Calculated properties

Within PBE+D3(BJ), 2H-Se2W (+1.2% biaxial strain in the (0001) plane) is found to have an energy relative to the unstrained structure of 3.944 meV/atom and a mean in-plane stress (negative in compression) of 2.672 GPa. O6Pb2TiZr (space group P4mm) (+2.4% biaxial strain in the (110) plane, other dimensions held) was studied in PET-MAD-S 1.6 (machine-learned potential), where its energy relative to the unstrained structure equals 11.42 meV/atom and its mean in-plane stress (negative in compression) equals 5.229 GPa. Within PBE, O4TaY (space group P21) (-0.5% biaxial strain in the (010) plane) is found to have an energy relative to the unstrained structure of 0.563 meV/atom and a mean in-plane stress (negative in compression) of -1.250 GPa. InO3Sc (space group R32) (+1.5% shear strain between [1-100] and [0001]) was studied in PET-OMat-S (machine-learned potential), where its energy relative to the unstrained structure equals 0.576 meV/atom and its shear stress equals 0.974 GPa. Within MACE-MPA-0 (machine-learned potential), Cd2InO6V (space group C2/m) (+2% uniaxial strain along [001], other dimensions held) is found to have an energy relative to the unstrained structure of 4.364 meV/atom and a uniaxial stress (+ tensile, − compressive) of 5.670 GPa. Within PET-MAD-S 1.6+D3(BJ) (machine-learned potential), orthorhombic S2Si (space group Ibam) (-1.5% uniaxial strain along [010]) is found to have an energy relative to the unstrained structure of 0.123 meV/atom and a uniaxial stress (+ tensile, − compressive) of -0.090 GPa. Within PBE+D3(BJ), Nb2S7SeW2 (space group Pm) (-3.6% uniaxial strain along [100]) is found to have an energy relative to the unstrained structure of 14.37 meV/atom and a uniaxial stress (+ tensile, − compressive) of -7.189 GPa. Ga3Al5As8 (space group P3m1) (+2.4% biaxial strain in the (11-20) plane, other dimensions held) was studied in GFN1-xTB (tight binding), where its energy relative to the unstrained structure equals 11.29 meV/atom and its mean in-plane stress (negative in compression) equals 3.132 GPa. Within r²SCAN, GaAlSb2 (space group C2/m) (-2% biaxial strain in the (001) plane) (remark: doubtful) is found to have an energy relative to the unstrained structure of 6.032 meV/atom. Ge3Si (space group P-4m2) (+1.5% shear strain between [100] and [001]) was studied in PBEsol, where its energy relative to the unstrained structure equals 0.992 meV/atom and its shear stress equals 0.960 GPa. MgCd2HgTe4 (space group Cm) (+1.2% uniaxial strain along [001]) was studied in MACE-MPA-0 (machine-learned potential), where its energy relative to the unstrained structure equals 0.586 meV/atom and its uniaxial stress (+ tensile, − compressive) equals 0.436 GPa. FeMnPt2 (space group Pmmm) (-3% uniaxial strain along [010]) was studied in PET-OMat-S (machine-learned potential), where its energy relative to the unstrained structure equals 7.518 meV/atom and its uniaxial stress (+ tensile, − compressive) equals -5.920 GPa. CsFLaN (space group R3m) (-1.5% uniaxial strain along [11-20]) was studied in PBE+D3(BJ), where its energy relative to the unstrained structure equals 1.411 meV/atom and its uniaxial stress (+ tensile, − compressive) equals -1.338 GPa. As5Ga3In2 (space group R3m) (+1.5% biaxial strain in the (0001) plane, other dimensions held) was studied in PET-MAD-S 1.6+D3(BJ) (machine-learned potential), where its energy relative to the unstrained structure equals 4.876 meV/atom and its mean in-plane stress (negative in compression) equals 2.051 GPa. CdS2Zn (space group P-4m2) (-1% biaxial strain in the (110) plane) was studied in SevenNet-l3i5 (machine-learned potential), where its energy relative to the unstrained structure equals 0.851 meV/atom and its mean in-plane stress (negative in compression) equals -0.596 GPa. Cu3In2O6Y (space group C2/m) (-1.2% uniaxial strain along [001]) was studied in PBEsol, where its energy relative to the unstrained structure equals 0.681 meV/atom and its uniaxial stress (+ tensile, − compressive) equals -1.232 GPa. Within PET-MAD-S 1.6 (machine-learned potential), CdCu2O4Sn (space group C2/m) (+1% biaxial strain in the (001) plane) is found to have an energy relative to the unstrained structure of 2.087 meV/atom and a mean in-plane stress (negative in compression) of 2.355 GPa. Within Buckingham (force field), rutile TiO2 (space group P42/mnm) (+3% biaxial strain in the (001) plane) is found to have an energy relative to the unstrained structure of 24.07 meV/atom and a mean in-plane stress (negative in compression) of 12.12 GPa. CN4Ta4V (space group Cm) (+1.5% uniaxial strain along [001]) was studied in PET-MAD-S 1.6 (machine-learned potential), where its energy relative to the unstrained structure equals 3.773 meV/atom and its uniaxial stress (+ tensile, − compressive) equals 7.261 GPa. InSnTe2 (space group P4/mmm) (+1% biaxial strain in the (001) plane) was studied in MACE-MPA-0 (machine-learned potential), where its energy relative to the unstrained structure equals 1.612 meV/atom and its mean in-plane stress (negative in compression) equals 0.785 GPa. CdGeN2 (space group P3m1) (+3% biaxial strain in the (10-10) plane) was studied in LDA, where its energy relative to the unstrained structure equals 18.35 meV/atom and its mean in-plane stress (negative in compression) equals 7.248 GPa. AgAs3Cu4S4 (space group Pm) (+1.5% biaxial strain in the (001) plane) was studied in PET-MAD-S 1.6 (machine-learned potential), where its energy relative to the unstrained structure equals 2.580 meV/atom and its mean in-plane stress (negative in compression) equals 1.407 GPa. Within LDA, RuNiSi2 (space group P21) (-0.8% biaxial strain in the (100) plane) is found to have an energy relative to the unstrained structure of 1.929 meV/atom and a mean in-plane stress (negative in compression) of -3.162 GPa. Within PET-OMat-S (machine-learned potential), Cd2GeO6Si (space group R3) (+2.4% uniaxial strain along [0001], other dimensions held) is found to have an energy relative to the unstrained structure of 4.177 meV/atom and a uniaxial stress (+ tensile, − compressive) of 4.816 GPa.